Calculated properties

- BaMg5Sb4 (space group P-3m1), holes: r2SCAN + SOC (remark: The undoped crystal's own electrons and holes change the coefficient by 10 μV/K or more up to 10¹⁸ per cm³ at 600 K and up to 10¹⁹ at 900 K, and the second set's often at heavier doping and lower temperature too. Those values, of which some even have their sign reversed, hang on the gap, and on giving electrons and holes the same relaxation time. r2SCAN usually makes a gap too narrow. HSE06 gives these bands a gap of 0.65 eV) thermopower at 900 K for a doping level of 1e+18 cm⁻³ -36 μV K⁻¹
- chalcopyrite CuBSe₂, hydrogen in an interstitial position (Hᵢ): DD-RSH-CAM (+/-) level relative to the valence band maximum 0.67 eV, (+/-) level's depth below the conduction band minimum 1.98 eV
- SrAlGeH (space group P3m1, no. 156): DFT-r2SCAN electron effective mass including polaronic renormalisation 0.35 mₑ, polaronic hole mass 0.68 mₑ
- Na3AlF7 (space group P-1): r2SCAN shifted to the HSE06 gap reciprocal dispersive power 7.7
- Ag₂HgSnSe₂S₂ (space group Fmm2, no. 42): HSE06 + SOC a-axis Seebeck coefficient αa (undoped, T = 300 K) -252 μV K⁻¹, a-axis Seebeck coefficient αa (undoped, T = 600 K) -156 μV K⁻¹, a-axis Seebeck coefficient αa (undoped, T = 900 K) -101 μV K⁻¹, Seebeck coefficient Sb of the undoped material at 300 K -1021 μV K⁻¹, Seebeck coefficient Sb of the undoped material at 600 K -520 μV K⁻¹, Seebeck coefficient Sb of the undoped material at 900 K -343 μV K⁻¹
- alpha-germanium, substitutional tellurium atom (TeGe): DD-RSH-CAM (remark: further charges may be stable) 0–0 transition energy for hole capture starting from charge state +1 0.47 eV, Franck–Condon relaxation energy on hole trapping by the +1 charge state 0.14 eV, average vibrational quantum for hole capture by a center of charge +1 26 meV, PL band maximum ħω_max for radiative capture of a VBM hole in charge state +1 0.34 eV, full width at half maximum of the emission band at 300 K for hole capture at charge +1 0.20 eV
- NbNiRhPt (space group I-4m2, no. 119): DFT-r2SCAN Vzz at the Pt nucleus 7.59 ×10²¹ V/m², electric field gradient asymmetry η at the platinum nucleus 0.00
- Mg₂HgSe₃ (space group Cc, no. 9): r2SCAN+rVV10 rms vibrational amplitude of magnesium along a single axis at T = 0 K 0.062 Å, rms vibrational amplitude of mercury along a single axis at T = 0 K 0.047 Å, rms vibrational amplitude of selenium along a single axis at T = 0 K 0.047 Å
- Mn2P3 (space group C2/m): r2SCAN + SOC MAE/V 0.22 MJ/m³, magnetic anisotropy energy (MAE) 0.046 meV per magnetic atom
- Ba(OH)Br·2H₂O (space group P4/nmm, no. 129), holes in the valence band: HSE06 + SOC thermopower at 600 K for a doping level of 1e+18 cm⁻³ 752 μV K⁻¹, thermopower at 600 K for a doping level of 1e+19 cm⁻³ 554 μV K⁻¹, thermopower at 600 K for a doping level of 1e+20 cm⁻³ 357 μV K⁻¹, thermopower at 600 K for a doping level of 1e+21 cm⁻³ 170 μV K⁻¹
- Rb₈Au₃Br₄Cl (space group R-3m, no. 166): r2SCAN+rVV10 Vzz at the Au nucleus -0.75 ×10²¹ V/m², electric field gradient asymmetry η at the gold nucleus 0.51, absolute value of eQV_zz/h at the gold nucleus 9.86 MHz, highest NQR transition frequency for Au 5.13 MHz
- Ag2PF6 (space group C2/c): DFT-r2SCAN L* 54, CIELAB a* (+ red, − green) 17, b* coordinate in CIELAB colour space 38, C* 41
- Ag₂CdZn₃Ga₂S₈ (space group P1, no. 1): DFT-r2SCAN rms vibrational amplitude of silver along a single axis at T = 298 K 0.150 Å, rms vibrational amplitude of cadmium along a single axis at T = 298 K 0.125 Å, rms vibrational amplitude of zinc along a single axis at T = 298 K 0.111 Å, rms vibrational amplitude of gallium along a single axis at T = 298 K 0.097 Å, rms vibrational amplitude of sulfur along a single axis at T = 298 K 0.102 Å
- La₂YPt (space group Pnma, no. 62): DFT-r2SCAN Vzz at the Pt nucleus 24.1 ×10²¹ V/m², electric field gradient asymmetry η at the platinum nucleus 0.85
- Mo₂Mn₃Fe (space group P6₃/mmc, no. 194): DFT-r2SCAN θCW -1650 K
- CoPtAsO₆ (space group P-31c, no. 163): DFT-HSE06 magnitude of the largest Co magnetic moment within atomic spheres 3.20 μ_B, magnitude of the largest O magnetic moment within atomic spheres 0.12 μ_B
- Ca₃Ga₅ (space group Cmcm, no. 63), holes in the valence band: HSE06 + SOC thermopower at 300 K for a doping level of 1e+18 cm⁻³ 5 μV K⁻¹, thermopower at 300 K for a doping level of 1e+19 cm⁻³ 5 μV K⁻¹
- La₃Au₂Zn (space group Cmmm, no. 65): DFT-r2SCAN Vzz at the Au nucleus -5.83 ×10²¹ V/m², electric field gradient asymmetry η at the gold nucleus 0.57, absolute value of eQV_zz/h at the gold nucleus 77.1 MHz, highest NQR transition frequency for Au 40.6 MHz
- CuNbO₃ (space group P2₁/c, no. 14), chlorine at the oxygen position (ClO), lattice site 4e (0.25, 0.62, 0.01), growth environment where the defect forms most readily: r2SCAN with HSE06 band edges (remark: further charges may be stable) E_f(q = +1, EF = E_VBM) 0.74 eV, E_f(q = 0, EF = E_VBM) 2.55 eV
- CrPt₃/GaN(0001) metal-semiconductor junction: DFT-r2SCAN γ_int 1.20 J m⁻²
- CdAl₄P₄Se (space group R3m, no. 160): HSE06 + SOC 900 K conductivity-to-relaxation-time ratio (undoped) 1e-05 ×10¹⁸ per Ω m s
- Ti(SeO₃)₂ (space group P2₁/c, no. 14), niobium at the titanium position (NbTi), in the growth regime where the defect forms most readily: r2SCAN with HSE06 band edges (remark: further charges may be stable) defect formation energy with EF halfway between the VBM and CBM -0.41 eV
- ScNiIr2 (space group P4/mmm), 193Ir Mössbauer spectrum: DFT-r2SCAN iridium quadrupole splitting Δ 1.77 mm/s, Vzz at the Ir nucleus 10.1 ×10²¹ V/m², electric field gradient asymmetry η at the iridium nucleus 0.92
- In₄GaSn₂ (space group R-3m, no. 166): DFT-r2SCAN E_hull 86 meV atom⁻¹